Computed values

NpNi2Si2 (space group I4/mmm) / r2SCAN meta-GGA / mean density of states in a window of roughly ±0.4 eV centred on EF 0.996 states/eV per atom / spin polarization ratio near the Fermi energy -11.96 % / largest local magnetic moment (spin contribution) 3.501 Bohr magnetons
Sb2Ga2O4SeS (space group I4mm) / GAM / formation energy from the elements -1.0 eV/atom
MAX-phase Ta2GaC, indium on the gallium site, 1/8 substitution / HSE06 hybrid DFT / mean density of states in a window of roughly ±0.4 eV centred on EF 0.291 states/eV per atom
In3PSb2 (space group P-3m1), neutral antimony-on-phosphorus antisite, 24-atom simulation cell, with respect to the elemental phases / r2SCAN meta-GGA / E_form 0.3 eV
Mo2SSeTe2 (space group P1), Sb substituting for Se, 1 in 6 / r2SCAN+rVV10 / unit cell dimension a 3.408 Å / b-axis length 5.884 Å / c-axis length 7.116 Å / mean dopant-site bond length (CN = 3) 2.742 Å / volume change per atom 0.022 %
Ir3Pt (space group P4/mmm), (110) surface plane, 3.8 Å slab / SG4 (remark: doubtful: it includes the strain energy of another functional's geometry) / surface formation energy 3.1 J m-2
CuInSTe (space group Cc), (010) surface, 12.4 Å film / HSE06 hybrid DFT / surface formation energy 0.3 J m-2
LuSbI6 (space group C2) / rVV10 / bulk modulus 14 GPa
MgV2O4 (space group I41/amd), Ta substituting for V, 1 in 8 / GGA-PBEsol (remark: doubtful) / substitutional energy -0.2 eV
TiVO4, (010) film, about 8 Å thick ({100} on the underlying tetragonal axes), with S for the outermost O / r2SCAN meta-GGA / VBM depth below vacuum 5.3 eV
Cd3Zn4S3Te4 (space group R3m), bismuth on the sulfur site (site 2 of 3), 1/9 substitution / PET-OMat-S (machine-learned potential) / substitutional energy 2.3 eV
Mg4Pt5Cu (space group P4/mmm) / r2SCAN meta-GGA / formation energy from the elements -0.8 eV/atom
CdHg4S5 (space group I-4) / GGA-PBEsol / volume 25 Å^3/atom
BaMgCu2Si2 (space group P-3m1), zinc on the copper site, with 12.5% zinc / mTASK / mean density of states in a window of roughly ±0.4 eV centred on EF 0.353 states/eV per atom
chalcopyrite CuAlSe2, iridium on the copper site, 1/10 substitution / r2SCAN meta-GGA / net spin magnetization integrated over the cell 2 Bohr magnetons / largest local magnetic moment (spin contribution) 1.082 Bohr magnetons
kesterite Cu2ZnSnSe4 (space group I-4), Cr substituting for Cu (site 1 of 2), 1 in 8 / r2SCAN meta-GGA / calculated largest energy gap near the Fermi level 0.315 eV / calculated gap between the highest occupied and lowest unoccupied levels 0.000 eV [experimental value: undoped Cu2ZnSnSe4 (I-4): band gap = 1.05 eV (single crystal, electrolyte electroreflectance)]
MnFeS3 (space group P2_1/m) / GGA-PBEsol / mean density of states in a window of roughly ±0.2 eV centred on EF 0.702 states/eV per atom / spin polarization ratio near the Fermi energy -30.35 % / largest local magnetic moment (spin contribution) 2.177 Bohr magnetons
Cr (space group Pm-3n), Al substituting for Cr (12-fold site), 1 in 32 / mBEEF / mean density of states in a window of roughly ±0.4 eV centred on EF 0.773 states/eV per atom
ordered PdIn0.5Al0.5, film with its surfaces parallel to the (110) planes, ~9 Å thick, outermost Al replaced by Ga / WC (remark: doubtful) / mean density of states in a window of roughly ±0.2 eV centred on EF 0.352 states/eV per atom
Zr2NbCN2 (space group I4/mmm) / GGA-PBEsol / lowest q = 0 optical phonon frequency ν_opt (minus sign if imaginary) 169.2 cm⁻¹
YMnRuC2 (space group I-4m2), iron on the ruthenium site, 1/5 substitution / PET-OMat-S (machine-learned potential) / substitutional energy -0.9 eV
Ra2ZrO4 (space group I4/mmm) / HSE06 hybrid DFT / calculated Eg 4.5 eV
HfV3Ga2N2 (space group P3m1), neutral Ga vacancy (next to 6 Ga, 3 Hf and 3 V), 32-atom cell, from the pure elements / r2SCAN-L (remark: doubtful: it includes the strain energy of another functional's geometry) / E_form 2.4 eV
rock-salt InTe, scandium on the indium site, 1/16 substitution / v2-sregTM / mean density of states in a window of roughly ±0.4 eV centred on EF 0.444 states/eV per atom
SnGe5 (space group Pmm2), P substituting for Ge (site 4 of 7), 1 in 20 / r2SCAN+SOC / mean density of states in a window of roughly ±0.4 eV centred on EF 0.158 states/eV per atom
LaIrSn3 (space group I4mm) / r2SCAN meta-GGA / formation energy from the elements -0.6 eV/atom
YScCu2Te4 (space group P2/m), Ti substituting for Y, 1 in 4 / PBE0 / calculated largest energy gap near the Fermi level 1.411 eV / calculated gap between the highest occupied and lowest unoccupied levels 1.411 eV / net spin magnetization integrated over the cell 1 Bohr magnetons / largest local magnetic moment (spin contribution) 1.015 Bohr magnetons
ordered In0.5Al0.5P0.5Sb0.5 (space group Cm), neutral vacant phosphorus site (site 1 of 4), 32-atom simulation cell, with respect to the elemental phases / GGA-PBEsol / E_form 2.0 eV
Rb3NbSeTe3 (space group R3m), neutral Nb vacancy, 32-atom cell / HSE06 hybrid DFT / calculated largest energy gap near the Fermi level 0.934 eV / calculated gap between the highest occupied and lowest unoccupied levels 0.934 eV / net spin magnetization integrated over the cell 1 Bohr magnetons / largest local magnetic moment (spin contribution) 0.161 Bohr magnetons
Mg2Cd5STe6 (space group Cm), neutral magnesium-on-cadmium antisite (site 1 of 5), 28 atoms/cell / HSE06 hybrid DFT / calculated largest energy gap near the Fermi level 1.836 eV / calculated gap between the highest occupied and lowest unoccupied levels 1.836 eV
Hf2SnS5Se (space group P3m1) / r2SCAN+D3(BJ) / unit cell dimension a 3.653 Å / c-axis length 17.84 Å
CaCu2O3 (space group Pmmn), Bi substituting for Ca, 1 in 8 / GGA-PBEsol / mean density of states in a window of roughly ±0.4 eV centred on EF 0.288 states/eV per atom